Formula & Space group & System & Method & Remark & E_f [eV] \\
\hline
Y2Pt8P & Cm & neutral Pt vacancy defect (site 4 of 5), 33-atom supercell, referenced to the pure elements & PET-OMAD-S (machine-learned potential) & - & 1.66 \\
Na3Ba3PBi2 & P31m & neutral Ba vacancy defect, 27-atom supercell, referenced to the pure elements & HSE06 & doubtful: it includes the strain energy of another functional's geometry & 4.05 \\